First-principles data

bare rutile SnO2(110), ordered monolayer of the carboxylic acid C13H26O2 (R-COOH → RCOO* + H*, R = dodecyl, H* on a surface anion), 2.33 molecules per nm², 1 per cell / rev-vdW-DF2 (remark: not checked against measurements; sensitive to the slab's thickness) / average reaction energy per adsorbate (uncoated surface and gas as reference, negative = favourable): -3.38 eV / SAM formation energy per area vs the unfunctionalized surface and gas-phase precursor (favorable when negative): -7.9 eV/nm²
Au [Fm-3m], Mo on Au's site at the 1/2⟨110⟩ 60° dislocation, Burgers vector 1/2⟨110⟩, line along ⟨110⟩, glide plane (111), one defect per 8.7 Å of line / RPBE on PBEsol geometries (remark: the same calculation in r2SCAN missed its lab check in other metals; relaxed with another moment than this method's; only the best place tried, as it's hardly bound or is repelled) / binding energy to the dislocation (positive = attractive): -0.06 eV
reaction Ru(cymene)(chd)* → Ru(chd)* + cymene* on Ru(10-15) precovered with 5.9 NH per nm², 1.69 nm² cell, chd: 1,3-cyclohexadiene, cymene: p-cymene / harmonic transition-state theory on RPBE//rev-vdW-DF2 (remark: the layer rearranges into a higher form than its reference, and a lower one may exist; an adsorbate's ring lies on the surface, and has nearly left its metal; an adsorbed state may be short-lived; the barrier may be far too high, as the path may not begin at the reactant's lowest pose; the search may have missed a lower arrangement of the layer; may be too fast, as any rise to the separated fragments isn't counted; the reactant is unbound in this method, so this means little) / log₁₀ of the forward rate constant k_f (s⁻¹) at 200 °C: 5.0 / log₁₀ of the forward rate constant k_f (s⁻¹) at 300 °C: 6.5 / log₁₀ of the forward rate constant k_f (s⁻¹) at 400 °C: 7.5
amorphous SiO2 with 4.1 × 10¹⁴ F atoms/cm², etch step (*O)3SiF + HF(g) + NH3(g) → (*O)2SiF2 + *OH + NH3(g) (HF breaking the Si-O back bond, with NH3 as the proton's relay), fourfold-coordinated Si, initially 1.56 Å from F and 1.61/1.62/1.64 Å from its O neighbors, 1.64 Å bond dissociates, 1.45 nm² simulation cell / HSE06-D3(BJ)//r2SCAN+rVV10 (remark: r2SCAN+rVV10 missed its lab check on barriers; one patch of a glass that a learned potential made; one site of one small amorphous model; the surface is metastable, as it has a lower form) / energy barrier from the adsorbed reactants to the transition state: 0.41 eV / TS energy relative to isolated reactants: -0.81 eV / backward barrier from the surface-bound products: 1.22 eV / ΔE_overall (maximum of later-state minus earlier-state energy, incl. desorption): 0.84 eV
Si-terminated (112) slab of tetragonal MoSi2 with H substituted at one Si site 4.4 Å below the surface, H at the side of the vacancy, vacancy formation included / rev-vdW-DF2 (remark: this method missed its lab check on pure metals) / substitutional energy of H in place of Si (H from ½ H2 gas, Si to bulk Si): 2.37 eV
ZrO2 in the polar orthorhombic Pca2_1 structure with Sc replacing 6.25% of the cations and O vacancies on 1.56% (compensating) and 3.12% (uncompensated) of the O sites, at zero stress, one Zr30Sc2O61 SQS realization, spatially uniform switching, roles of polar and spacer layers exchanged / PBEsol (remark: the same calculation in r2SCAN+rVV10 missed its lab check; real films switch at far lower fields) / intrinsic E_c from the steepest slope of the path (forward): 7.7 MV/cm / intrinsic coercive field from max. dE/dP along the path, backward switching: 5.1 MV/cm
clean anatase TiO2(101) surface, surface O atom (bonded to 2 Ti, and to Zr of the adsorbate; level with the adsorbate-free surface's top heavy atom; one of 2 alike) beside intact adsorbed ZrCl4, coverage = 0.86/nm2 / HSE06 ΔSCF on r2SCAN+rVV10 geometries (remark: its lab check passed, but had no case like this) / O 1s binding energy (referenced to the vacuum level of the adsorbate-free surface, calibrated to one measured line): 535.83 eV / O 1s CLS relative to the substrate component: 0.18 eV
anion-site S-doped P21/c monoclinic ZrO2 at 1.56% of anion sites, fully relaxed Zr32O63S supercell / HSE06 on r2SCAN+rVV10 geometries (remark: not checked against measurements) / computed band-gap energy (counting any defect levels): 4.34 eV
orthorhombic Si1 Ti1 [Pnma], Re substitutional on Ti / RPBE on r2SCAN geometries (remark: not checked against measurements) / solution energy of Re relative to bulk Re and bulk Ti: 1.75 eV
O vacancy near the interface of nitrided SiO2 on 4H-SiC(11-20), 0.6 Å from interface 1 in a-SiO2, coordinated by 2 Si / HISS (remark: one site in one model; one charge is only metastable; the defect moves or rebonds away from this site; the same calculation in HSE06 missed its lab check) / thermodynamic charge-state transition energy (0/-2) measured from the valence band top of 4H-SiC: 4.58 eV / thermodynamic charge-state transition energy (-1/-2) measured from the valence band top of 4H-SiC: 3.95 eV
substrate-free cubic CeO2 film (Fm-3m fluorite phase, (100) orientation, 6 cation layers), with 1 NH in place of 1 O per face in a 29 Å² surface unit cell / PBEsol on r2SCAN+rVV10 geometries (remark: not checked against measurements) / surface energy (mean of both faces, relative to the crystal and free NH3 and H2O at 0 K): 2.27 J/m^2 / energy relative to the bulk cubic (fluorite, Fm-3m) phase and free NH3 and H2O at 0 K: 696.8 meV per cation / reaction energy relative to the bare film per O replaced by NH, with NH3 consumed and H2O released (negative if favorable): 1.169 eV
amorphous In-Ga-Zn oxide (In:Ga:Zn = 1:1:4), O atom (bonded to 1 In, 2 Ga and 1 Zn at 1.89 to 2.31 Å), defect-free, quenched sample 5 / r2SCAN with semicore states (remark: such values missed their lab check; a learned potential made the glass; the sign means little, as η is near 1) / C_Q(¹⁷O): 1.57 MHz
Ni(iPr-dad)2 adsorbed on Al/Ni-terminated NiAl(110) precovered with 8.5 H per nm², 1.64 nm² cell, iPr-dad: 1,4-diisopropyl-1,4-diazabutadiene / rev-vdW-DF2 / maximum C-C bond length within the adsorbate: 1.53 angstrom / nickel–nitrogen bond length in the adsorbate: 1.90 angstrom / longest C-N bond length in the adsorbate: 1.48 angstrom
β-Si3N4(0001) with a NH2 coverage of 6.0 nm⁻² and a NH coverage of 6.0 nm⁻², etch step (*N)2SiF2 + HF(g) + H2O(g) → (*N)SiF3 + *NH + H2O(g) (HF breaking the Si-N back bond, with H2O as the proton's relay; once the site has reacted with 1 HF; the site also has a dative bond to *NH2), lateral cell area of 1.50 nm² / transition-state theory on r2SCAN+rVV10 (remark: this method missed its lab check on barriers; a higher saddle may lie on the way; a lower path may exist) / log10 of the rate coefficient in s⁻¹ for crossing the activation barrier from the adsorbed state, 25 °C: -9.0 / log10 of the rate coefficient in s⁻¹ for crossing the activation barrier from the adsorbed state, 250 °C: 0.4 / log10 of the rate coefficient in s⁻¹ for crossing the activation barrier from the adsorbed state, 600 °C: 5.4
m-ZrO2, Ti–Mg defect pair (Ti_Zr–Mg_Zr), charge -1, spin 1/2, about C1 symmetry, nucleus: O with 1 Mg at 2.17 Å and 2 Zr at 2.21 to 2.26 Å, with the most spin / PBEsol on HSE06 geometries (remark: this charge is never the stable one) / isotropic hyperfine interaction with the oxygen-17 nucleus: -21.4 MHz / anisotropic ¹⁷O hyperfine coupling constant b (A∥ = a + 2b): -90.5 MHz / ¹⁷O NQCC: -9.96 MHz / ∫(ρ↑ − ρ↓) dV over the atom's Voronoi cell: 0.624 electrons
H-terminated 4H-SiC(000-1) (one H per surface C atom), etch step H(g) → H (on the site's own C), with the surface's Si-C (the named bond) parted, which frees CH4 (the first reaction of H• near the C-Si back bond of (*Si)CH3; once the site has reacted with 2 H2), periodic slab with a lateral area of 0.98 nm² / transition-state theory on RPBE//r2SCAN+rVV10 (remark: r2SCAN+rVV10 missed its lab check on barriers; another bond may react more easily; on the hexagonally stacked one of this polytype's two terraces; semilocal DFT tends to lower or remove radicals' barriers) / log10 of the reaction rate per free site in s⁻¹ from the gas phase at 1 Torr and 25 °C: 1.0 / log10 of the reaction rate per free site in s⁻¹ from the gas phase at 1 Torr and 250 °C: 2.9 / log10 of the reaction rate per free site in s⁻¹ from the gas phase at 1 Torr and 600 °C: 3.9
amorphous In-Zn mixed oxide with a molar In-to-Zn ratio of 1:1, O atom (bonded to 1 In and 2 Zn at 1.87 to 2.11 Å), quenched, defect-free, sample ID 5 / LAK on r2SCAN geometries (remark: such values missed their lab check; a learned potential made the glass) / C_Q(¹⁷O): 4.88 MHz
cubic BN (F-43m) with Ge on 3.12% of the N sites (2.7×10²¹ cm⁻³), periodic array of neutral dopants, at the undoped r2SCAN lattice, site symmetry 3m, no spin-orbit coupling / r²SCAN (remark: not checked against measurements; another form is close in energy, and other methods may prefer it) / computed E − E_VBM of the second-lowest majority-spin impurity band in the gap, band average: 1.94 eV / computed minimum energy of the second-lowest majority-spin defect band within the gap, measured from the valence-band edge: 1.77 eV / computed upper band edge of the second-lowest majority-spin defect band in the gap, relative to the valence band top: 2.18 eV / occupation fraction of the 2nd-lowest majority-spin gap-state band: 100 % / Ge site projection of the second-lowest spin-majority in-gap defect band: 33 % / contribution from atoms neighbouring the Ge impurity to the second-lowest-lying majority-spin defect band in the gap: 27 %
adlayer of NiCp on Al-terminated Ni2Al3(10-11), simulation cell of 1.93 nm² in the surface plane / rev-vdW-DF2 (remark: lies above a mixture of thinner and denser layers in rev-vdW-DF2) / Φ(θ = 4.1 nm⁻²): 4.06 eV / average QTAIM (Bader) charge per adsorbate at 4.1 nm⁻²: -1.60 e
Si-I, Pt–In defect pair (Pt_Si–In_Si), total magnetic moment 0 μB for q = +1 and 1 μB for q = 0 / HSE06 (remark: the carrier changes its orbital on the way; from an extrapolated curve; such barriers missed their lab check, and real ones can be far lower) / ΔE_b for electron capture, q = +1 (classical, from potential energy curves along the configuration coordinate): 0.69 eV
ZrSiO4 glass, one H2O molecule, at one cell's bottleneck, in a ring of 4 Zr, 2 Si and 6 O atoms, centred 2.03 Å from the nearest atom of the undisturbed glass, closest contact H to O 1.63 Å / rev-vdW-DF2 on r2SCAN+rVV10 geometries (remark: not checked against measurements; a learned potential made the glass; for the intact gas, which may also react with the glass; a lower path may be missing) / overall permeation barrier along the optimal minimum-energy path (MEP) through the glass, referenced to the isolated gas species: 0.97 eV / migration energy E_m (deepest site to the peak of the lowest-barrier path across the glass): 2.12 eV
hexagonal 2H-MoSe2 (P63/mmc) with Se sites 2.08% occupied by Sb (6.7×10²⁰ dopants/cm³), bulk layered compound, periodic impurities in the neutral charge state, lattice vectors from r2SCAN+rVV10 before doping, SOC off / LAK on r2SCAN+rVV10 geometries (remark: the same calculation in HSE06 missed its lab check) / computed ΔE_g on doping (host-like band edges): -0.056 eV
diamond (Fd-3m) with Tl on 1.56% of the C sites (2.8×10²¹ cm⁻³), periodic array of neutral dopants, at the undoped r2SCAN lattice, no spin-orbit coupling / HSE06 on r2SCAN geometries (remark: not checked against measurements; the valence band edge is ill-defined) / computed centroid of the lowest majority-spin in-gap impurity band above the VBM: 0.44 eV / computed E_min(IB, majority spin) − E_VBM for the lowest in-gap impurity band: 0.18 eV / computed upper band edge of the lowest majority-channel dopant band within the bandgap, referenced to the VBM: 1.22 eV / occupancy of the lowest majority-spin impurity band in the band gap: 100 % / Tl site-projected fraction of the lowest majority-channel impurity band in the gap: 27 % / percentage of the lowest majority-spin in-gap impurity band on the neighbors of Tl: 38 %
monoclinic HfO2 [P21/c], Li–Al defect pair (Li_i–Al_Hf), charge +1, spin 1/2, about C1 symmetry, nucleus: Al with 5 O at 1.82 to 1.95 Å and 1 Li at 2.41 Å, part of the defect, 1.9 Å from the atom with the most spin / PBEsol on HSE06 geometries (remark: the isotropic part lacks core polarization) / isotropic ²⁷Al HFCC: -10.9 MHz / axial part b of the aluminum-27 hyperfine interaction (A∥ = A_iso + 2b): 0.69 MHz
aqueous conversion of [Hf(C3H4O3)(H2O)6]²⁺ (dodecahedral, singlet, ligand bound by 1 alcohol O and 1 carboxyl O) to [Hf(C3H5O3)(OH)(H2O)4]²⁺ (pentagonal bipyramidal, singlet, ligand bound by 1 alcohol OH and 1 carboxyl O, protonated at coordinated alcohol O), balanced by liquid water; ligand, in any protonation state: L-lactate / PBE0-D3(BJ)/SMD//B3LYP-D4 with no outer waters (remark: not checked against measurements) / change in standard Gibbs free energy at 25 °C: -9.4 kJ/mol
regular Al-O bond near the interface of Al2O3 on In0.5Ga0.5As(110), 1.8 Å into the amorphous Al2O3 from interface 1, the upper (110) face of In0.5Ga0.5As against Al2O3, total charge 0, reaction: Al-O + H2 → Al-H + H-O / HSE06 + transition-state theory with a kT/h prefactor (remark: one path at one site in one model; may include a change elsewhere in the stack; not checked against measurements) / log10(k_f/s⁻¹) with zero-point energy correction at 125 °C: 3.6 / log10(k_f/s⁻¹) with zero-point energy correction at 400 °C: 7.6
the gas-phase ligand exchange Ta(CH3)3Cl2 + SiCl(CH3)3 → Ta(CH3)2Cl3 + Si(CH3)4 / transition-state theory with Eckart tunneling on PW6B95-D3(BJ)//ωB97X-D3(BJ) (remark: not checked against measurements) / base-10 logarithm of the limiting high-pressure rate constant k_∞ in cm³ molecule⁻¹ s⁻¹ at 100 °C: -38.2 / base-10 logarithm of the limiting high-pressure rate constant k_∞ in cm³ molecule⁻¹ s⁻¹ at 200 °C: -33.5 / base-10 logarithm of the limiting high-pressure rate constant k_∞ in cm³ molecule⁻¹ s⁻¹ at 300 °C: -30.4 / base-10 logarithm of the limiting high-pressure rate constant k_∞ in cm³ molecule⁻¹ s⁻¹ at 400 °C: -28.2
fluorinated hexagonal La2O3(0001), with 15.0 F per nm², band of the La-F stretch of F bonded to three La (mixed with the symmetric La-F stretch of F bonded to two La; antisymmetric La-F stretch of F bonded to three La; one mode per cell), lateral cell size 1.2 nm² / PBEsol (remark: one of several forms of this termination) / mean length of the bonds involved in the stretch: 2.397 angstrom
Ga vacancy with added H near the interface of pseudomorphic Al0.25Ga0.75N on GaN(0001), 4.2 Å into the Al0.25Ga0.75N from interface 1, the Ga face, (0001), of GaN against Al0.25Ga0.75N / HSE06 (remark: one site in one model; a broken-symmetry spin state; not checked against measurements) / binding energy E_b referenced to an isolated H atom, positive for a bound state, with the defect charge unchanged at +1: 4.79 eV
Pca2₁ HfO2 with Mg on 3.12% and Nb on 6.25% of the cation sites, at zero stress, one Hf29Nb2MgO64 SQS realization, spatially uniform switching, roles of polar and spacer layers exchanged / r2SCAN+rVV10 (remark: not checked against measurements) / energy offset of the reversed-polarization state from the starting state, without dopant migration: -1.7 meV per formula unit / P_s along c (ΔP/2): 54.2 μC cm⁻²
wurtzite AlN [P63mc], S–Be defect pair (S_N–Be_Al), charge 0, atom: Be with 3 N at 1.76 to 1.77 Å and 1 S at 2.12 Å, part of the defect / HSE06 ΔSCF on r2SCAN geometries (remark: such values missed their lab check, which had only other elements) / Be 1s XPS chemical shift vs. Be on the Al site (q = -1): 0.42 eV
an O vacancy near the interface of amorphous HfO2 on amorphous SiO2 (model 2), 5.4 Å into the amorphous HfO2 from interface 1, total charge 0, reaction: among the atoms of the O vacancy + H2, a step that breaks Hf-H, Hf-H, Hf-H and Hf-O and forms Hf-H, Hf-H, Hf-O, Hf-H and Hf-O / r2SCAN+rVV10 + transition-state theory with a kT/h prefactor (remark: one path at one site in one model; a more direct path may be much lower; not checked against measurements) / log10(k_f/s⁻¹) with zero-point energy correction at 125 °C: -1.9 / log10(k_f/s⁻¹) with zero-point energy correction at 400 °C: 4.4 / log10(k_rev/s⁻¹) with zero-point energy correction at 125 °C: -2.3 / log10(k_rev/s⁻¹) with zero-point energy correction at 400 °C: 4.2